First-principles data

At the PBEsol on HSE06 geometries level, a vacancy–B defect pair (VGa–BGa) in cubic gallium(III) arsenide (charge -1, spin 1, about Cs symmetry, nucleus: As with 1 B at 2.16 Å and 3 Ga at 2.49 Å, 3.56 Å from the atom with the most spin) shows a quadrupole coupling eQVzz/h of ⁷⁵As of 24.1 MHz and a net spin on the atom (in its Voronoi cell) of 0.025 electrons.